First-principles data

Calculations on Cu2NI (P-4m2) with PBE yield a density of states within about 0.2 eV of the Fermi energy of 0.717 states/eV per atom and a mean carrier speed at the Fermi energy of 3.000 10⁵ m/s. Calculations on the Fe-Ni compound FeNi2 (I4/mmm) with r2SCAN yield a density of states within about 0.2 eV of the Fermi energy of 0.631 states/eV per atom, a mean carrier speed at the Fermi energy of 4.736 10⁵ m/s, a near-E_F spin polarization of -57.13 % and a largest on-site spin moment of 2.973 Bohr magnetons. With PBE, we obtain for HfMoN2 (hafnium molybdenum nitride) (P3m1) (constrained to the TiMoN2 lattice) a density of states within about 0.2 eV of the Fermi energy of 0.476 states/eV per atom. Calculations on the Mo-Ni compound Mo5Ni (P-6m2) with LDA yield a density of states within about 0.2 eV of the Fermi energy of 1.107 states/eV per atom. Calculations on Ir2PtNiSi4 (iridium platinum nickel silicide) (Pm) (-2% isotropic strain within the (001) plane) with PBE yield a density of states within about 0.2 eV of the Fermi energy of 0.202 states/eV per atom. Calculations on TaGe2 (tantalum digermanide) (I4/mmm) (+3% uniaxial deformation along [100]) with PBEsol yield a density of states within about 0.2 eV of the Fermi energy of 0.268 states/eV per atom, a mean carrier speed at the Fermi energy of 7.976 10⁵ m/s, an elastic strain energy of 8.646 meV per atom and a σ_uniaxial (tensile > 0) of 5.478 GPa. With LDA, we obtain for MoSiC2 (R3m) a density of states within about 0.2 eV of the Fermi energy of 0.397 states/eV per atom and a mean carrier speed at the Fermi energy of 3.117 10⁵ m/s. Calculations on hexagonal InNi2 with PBE (remark: doubtful) yield a density of states within about 0.2 eV of the Fermi energy of 0.662 states/eV per atom. With revTPSS, we obtain for Al2AsCTl (P4mm) (remark: doubtful) a density of states within about 0.2 eV of the Fermi energy of 0.084 states/eV per atom. With PBE, we obtain for an isolated sheet of NbS2Se2W a density of states within about 0.2 eV of the Fermi energy of 0.589 states/eV per atom. Calculations on VNiF (vanadium nickel fluoride) (R3m) (-0.75% isotropic strain within the (0001) plane) with TPSS yield a density of states within about 0.2 eV of the Fermi energy of 0.915 states/eV per atom and a mean carrier speed at the Fermi energy of 2.803 10⁵ m/s. With LDA, we obtain for an isolated sheet of HfSTe (biaxial in-plane strain ε = -0.5%) a density of states within about 0.2 eV of the Fermi energy of 0.286 states/eV per atom, an elastic strain energy of 0.539 meV per atom and an average in-plane stress (tensile positive) of -0.285 N/m. Calculations on the Ru-Co compound RuCo (C2/m) (+1.5% uniaxial deformation along [010]) with PBE yield a density of states within about 0.2 eV of the Fermi energy of 1.289 states/eV per atom, a mean carrier speed at the Fermi energy of 3.048 10⁵ m/s, a near-E_F spin polarization of 7.15 %, a largest on-site spin moment of 1.041 Bohr magnetons, an elastic strain energy of 2.521 meV per atom and a σ_uniaxial (tensile > 0) of 4.486 GPa. With PBEsol, we obtain for WHfSi2 (tungsten hafnium silicide) (Pmc2_1) a density of states within about 0.2 eV of the Fermi energy of 0.603 states/eV per atom. Calculations on HfZrTi2Si4 (hafnium zirconium titanium silicide) (Pmmm) with r2SCAN yield a density of states within about 0.2 eV of the Fermi energy of 0.485 states/eV per atom. Calculations on PtPdNi2Si4 (platinum palladium nickel silicide) (Pm) with PBE yield a density of states within about 0.2 eV of the Fermi energy of 0.272 states/eV per atom.